Calculated properties

InB$_{2}$N$_{2}$Sb [#156]
functional: MS-B86bl
DOS within ~0.2 eV of E$_{F}$: 0.146 states/eV per atom

CoNi7Si2 [I4/mmm]
functional: DFT (LDA)
remark: not the ground state; doubtful
DOS within ~0.2 eV of E$_{F}$: 0.927 states/eV per atom
spin polarization ratio near the Fermi energy: -54.50 %

AgCo2AlTe4 [I-42m]
functional: DFT-PBEsol
remark: not the ground state; doubtful
DOS within ~0.2 eV of E$_{F}$: 0.871 states/eV per atom

CoSi2 [Pnnm]
functional: DFT-r2SCAN
DOS within ~0.2 eV of E$_{F}$: 0.325 states/eV per atom
energy relative to the I4/mcm phase: 132.1 meV per atom

Fe$_{2}$CoNi [#139]
functional: WC
DOS within ~0.2 eV of E$_{F}$: 1.283 states/eV per atom
mean Fermi velocity ⟨v$_{F}$⟩: 2.504 10⁵ m/s
spin polarization ratio near the Fermi energy: -9.15 %
largest local magnetic moment (spin contribution): 2.409 μB
spin-orbit-induced magnetic anisotropy energy (positive for an easy axis): 0.052 meV per atom
uniaxial magnetocrystalline anisotropy constant K$_{u}$ (positive for easy axis): 0.781 MJ/m³

MoMnRuZn [#216]
functional: DFT-r2SCAN
DOS within ~0.2 eV of E$_{F}$: 0.854 states/eV per atom
mean Fermi velocity ⟨v$_{F}$⟩: 2.905 10⁵ m/s
spin polarization ratio near the Fermi energy: 24.09 %
largest local magnetic moment (spin contribution): 3.644 μB

Sn4C2TeSe [P-6m2], at 3 GPa
functional: rMS-RPBEl
DOS within ~0.2 eV of E$_{F}$: 0.384 states/eV per atom

Nb$_{6}$AlSnC$_{2}$ [#225]
functional: WC
DOS within ~0.2 eV of E$_{F}$: 1.493 states/eV per atom

BaPbTa$_{2}$O$_{6}$ [#123], ε$_{biax}$ = +2% in the (001) plane
functional: DFT-r2SCAN
DOS within ~0.2 eV of E$_{F}$: 0.348 states/eV per atom
strain energy per atom: 12.82 meV per atom
average in-plane stress (tensile positive): 7.440 GPa

Na2ScTiSe4 [P2/m]
functional: optPBE-vdW
remark: doubtful
DOS within ~0.2 eV of E$_{F}$: 0.472 states/eV per atom

NbCu$_{7}$ [#225]
functional: MVS
DOS within ~0.2 eV of E$_{F}$: 0.459 states/eV per atom
spin polarization ratio near the Fermi energy: 34.84 %
largest local magnetic moment (spin contribution): 1.141 μB

VMnIrNi [#47], keeping the VMnIrRh lattice
functional: r2SCAN+rVV10
remark: doubtful
DOS within ~0.2 eV of E$_{F}$: 0.754 states/eV per atom
mean Fermi velocity ⟨v$_{F}$⟩: 3.117 10⁵ m/s
spin polarization ratio near the Fermi energy: -60.77 %
largest local magnetic moment (spin contribution): 3.609 μB
atomic orbital magnetic moment (most magnetic element): 0.014 μB

Mn$_{4}$FePtNi$_{4}$ [#99], ε$_{biax}$ = +0.8% in the (001) plane
functional: HISS
DOS within ~0.2 eV of E$_{F}$: 0.190 states/eV per atom
spin polarization ratio near the Fermi energy: 20.40 %
largest local magnetic moment (spin contribution): 4.188 μB
strain energy per atom: 0.741 meV per atom
average in-plane stress (tensile positive): 0.935 GPa

Co$_{7}$Pd$_{2}$ [#189]
functional: PBEsol+SOC
DOS within ~0.2 eV of E$_{F}$: 0.971 states/eV per atom
largest local magnetic moment (spin contribution): 1.729 μB
highest atom-resolved orbital moment m$_{L}$ in absolute value: 0.073 μB

CaFeNiSi2 [I-4m2], -1% biaxial strain in the (001) plane
functional: rSCAN
remark: doubtful: the average over energy may be far from the value at the Fermi level itself, and can even change the other way
DOS within ~0.2 eV of E$_{F}$: 0.378 states/eV per atom

TaNbS4 [R3m]
functional: rVV10
DOS within ~0.2 eV of E$_{F}$: 0.673 states/eV per atom
Voigt–Reuss–Hill shear modulus: 31.13 GPa
Hill-averaged Young's modulus: 77.83 GPa
elastic stiffness coefficient c$_{11}$: 172.8 GPa
elastic stiffness coefficient c$_{12}$: 48.81 GPa
elastic stiffness coefficient c$_{13}$: 12.76 GPa

LuMn$_{2}$Sn$_{2}$ [#139]
functional: SCAN+rVV10
remark: not the ground state
DOS within ~0.2 eV of E$_{F}$: 0.662 states/eV per atom
largest local magnetic moment (spin contribution): 3.643 μB

Sr$_{2}$Au$_{4}$AgSn$_{3}$ [#115]
functional: DFT-r2SCAN
DOS within ~0.2 eV of E$_{F}$: 0.339 states/eV per atom

Fe$_{5}$CoNi$_{2}$ [#139], ε$_{biax}$ = +2% in the (001) plane
functional: DFT-PBEsol
DOS within ~0.2 eV of E$_{F}$: 0.935 states/eV per atom
spin polarization ratio near the Fermi energy: -46.52 %
largest local magnetic moment (spin contribution): 2.562 μB
average in-plane stress (tensile positive): 4.755 GPa

ZrSe$_{2}$ [#160]
functional: DFT (LDA)
DOS within ~0.2 eV of E$_{F}$: 0.586 states/eV per atom
mean Fermi velocity ⟨v$_{F}$⟩: 1.563 10⁵ m/s

Ba$_{4}$Pd [#43]
functional: DFT (LDA)
DOS within ~0.2 eV of E$_{F}$: 0.750 states/eV per atom

Nb$_{3}$Co$_{2}$NiSi$_{3}$ [#156]
functional: r2SCAN+rVV10
DOS within ~0.2 eV of E$_{F}$: 0.356 states/eV per atom

cubic U$_{3}$Si
functional: r2SCAN+SOC
DOS within ~0.2 eV of E$_{F}$: 1.997 states/eV per atom
mean Fermi velocity ⟨v$_{F}$⟩: 1.739 10⁵ m/s

SrHg$_{5}$Bi$_{4}$ [#164]
functional: vdW-DF-cx
DOS within ~0.2 eV of E$_{F}$: 0.342 states/eV per atom

URhAl [#189], under uniaxial strain of +2.25% in the [0001] direction
functional: optB88-vdW
DOS within ~0.2 eV of E$_{F}$: 1.575 states/eV per atom
spin polarization ratio near the Fermi energy: 48.94 %
largest local magnetic moment (spin contribution): 1.825 μB
measured: unstrained URhAl (ZrNiAl type, P-62m): ordered moment 0.94 μB (for U, polarized neutron diffraction)

WMo3VC5 [Amm2], -2% uniaxial strain along [001]
functional: DFT-r2SCAN
DOS within ~0.2 eV of E$_{F}$: 0.360 states/eV per atom
strain energy per atom: 6.360 meV per atom
uniaxial normal stress (compression negative): -10.09 GPa

Ni$_{7}$Pd$_{2}$ [#189]
functional: DFT-HSE06
remark: doubtful: the cell isn't fully relaxed
DOS within ~0.2 eV of E$_{F}$: 0.315 states/eV per atom
spin polarization ratio near the Fermi energy: -36.08 %
largest local magnetic moment (spin contribution): 1.032 μB

Hf$_{2}$Ir$_{3}$Ni$_{4}$ [#12]
functional: DFT (LDA)
DOS within ~0.2 eV of E$_{F}$: 0.916 states/eV per atom

CuAl [#166]
functional: DFT-r2SCAN
DOS within ~0.2 eV of E$_{F}$: 0.306 states/eV per atom
mean Fermi velocity ⟨v$_{F}$⟩: 9.347 10⁵ m/s
energy relative to the Cmcm phase: 62.91 meV per atom

NbCo$_{3}$Si$_{4}$ [#146]
functional: LAK
DOS within ~0.2 eV of E$_{F}$: 0.807 states/eV per atom

HfCo$_{2}$Al$_{5}$ [#139]
functional: vdW-DF2
DOS within ~0.2 eV of E$_{F}$: 0.462 states/eV per atom

Pd4CuIn5 [P3m1]
functional: LAK
DOS within ~0.2 eV of E$_{F}$: 0.402 states/eV per atom